Calculated properties

When tetragonal Li₂OHCl [P4mm] is calculated with r²SCAN+rVV10, the mean electron effective mass is 0.51 electron masses. When orthorhombic FrPH₄ [Cmcm] is calculated with DFT-r2SCAN, the mean electron effective mass is 0.86 electron masses. When orthorhombic NbAgO₃ [Pbcm] is calculated with DFT-r2SCAN, the mean electron effective mass is 0.64 electron masses. When monoclinic TiMgCsI₆ [C2] is calculated with r²SCAN+U+rVV10, the mean electron effective mass is 7.30 electron masses. When triclinic Hg₂CuCaF₈ [P-1] is calculated with DFT-r2SCAN, the mean electron effective mass is 0.93 electron masses. When trigonal VInCsCl₆ [P312] is calculated with r²SCAN+U+rVV10, the mean electron effective mass is 1.10 electron masses. When tetragonal CuLi₆O₄ [P4₂/nmc] is calculated with DFT-r2SCAN, the mean electron effective mass is 13.00 electron masses. When tetragonal Tl₂FrCl₃ [I4/mmm] is calculated with r²SCAN+rVV10, the mean electron effective mass is 0.59 electron masses. We ran DFT-r2SCAN on hexagonal GeO₂ [P6₃22] and found that its mean electron effective mass is 0.47 electron masses. When MnRhSnO6 [P42nm] is calculated with r²SCAN+U, the mean electron effective mass is 6.50 electron masses. We ran r²SCAN+rVV10 on cubic InNa₆Br₈ [Fm-3m] and found that its mean electron effective mass is 1.00 electron masses. When BiCdVO5 [Pna21] is calculated with DFT-r2SCAN, the mean electron effective mass is 2.80 electron masses. When Ba3MgRu2O9 [P63/mmc] is calculated with DFT-r2SCAN, the mean electron effective mass is 3.40 electron masses. When monoclinic MoF₅ [C2/m] is calculated with r²SCAN+U+rVV10, the mean electron effective mass is 20.00 electron masses. We ran r²SCAN+U on CaAg2CoF6 [P21/c] and found that its mean electron effective mass is 0.52 electron masses. We ran DFT-r2SCAN on Rb3KSb2O5 [Cm] and found that its mean electron effective mass is 1.60 electron masses. When orthorhombic HfCrNaO₄ [Imma] is calculated with r²SCAN+U, the mean electron effective mass is 2.10 electron masses. When PbNp(PO4)2 [R-3] is calculated with DFT-r2SCAN, the mean electron effective mass is 20.00 electron masses. When rhombohedral NiAgF₃ [R-3] is calculated with r²SCAN+U, the mean electron effective mass is 0.53 electron masses. We ran r²SCAN+rVV10 on orthorhombic AlLiS₃O₆Cl₄ [Pnma] and found that its mean electron effective mass is 15.00 electron masses. When monoclinic Mn₅SrCl₁₂ [C2/m] is calculated with r²SCAN+U+rVV10, the mean electron effective mass is 2.10 electron masses. When triclinic C₃₆H₂₄N₆O₈S₄Zn₂ [P-1] is calculated with r²SCAN+rVV10, the mean electron effective mass is 8.30 electron masses. We ran r²SCAN+U+rVV10 on monoclinic NiAg₂K₂Cl₆ [C2/m] and found that its mean electron effective mass is 9.60 electron masses. When monoclinic TaGa₁₁La₆O₂₈ [C2] is calculated with DFT-r2SCAN, the mean electron effective mass is 0.54 electron masses.